DFT results

RuAl [Pm-3m], free-standing 1.9 nm thick (110) film, 9 atomic layers, with 7.9 H atoms/nm² adsorbed in an ordered layer on the top face, 300 K, current along [1-10]
functional: r²SCAN
remark: not checked against measurements; a slightly lower magnetic state may exist; for the clean film: magnetic here, unlike the bulk, perhaps spuriously; for the clean film: functionals differ widely on its moments
ballistic conductance ratio G/G$_{clean}$ (same crystallographic direction): 0.937